First-principles data

Q: What does r²SCAN+rVV10 give for monolayer MoSSe (S-Mo-Se from bottom to top) on monolayer WSe$_2$ with AbA CbC stacking (registry given bottom first, anions in caps, strained to a shared lattice constant a) (remark: not checked against measurements)?
A: The ΔE relative to AbA BaB stacking is 16.74 meV per unit cell, the interlayer spacing d (between the facing atomic planes) is 3.229 Å, the potential step ΔV (upper minus lower vacuum) is 605.8 mV, the wavenumber of the rigid-layer shear mode is 13.1 1/cm, the rigid-layer LBM frequency is 26.9 1/cm and the net electron gain of the top layer from the bottom layer is 3.87 ×10¹² cm⁻².

Q: What does HSE06-D3(BJ) on r²SCAN+rVV10 geometries give for a bilayer of H-WSTe (S-W-Te from the bottom) on MoSe2 in AbA AcA stacking (sites lettered from the bottom, anions in capitals, strained to a common lattice) (remark: not checked against measurements; sensitive to the layer spacing, which this method didn't relax)?
A: The ΔE relative to AbA BaB stacking is 128.52 meV per unit cell.

Q: What does optB86b-vdW give for a bilayer of WSSe (S-W-Se from the bottom) on MoSSe (S-Mo-Se from the bottom) midway between AbA BaB and AbA CbC stacking (sites lettered from the bottom, anions in capitals, strained to a common lattice) (remark: not checked against measurements; sensitive to the choice of valence shells)?
A: The ΔE relative to AbA BaB stacking is 22.16 meV per unit cell and the interlayer spacing d (between the facing atomic planes) is 3.267 Å.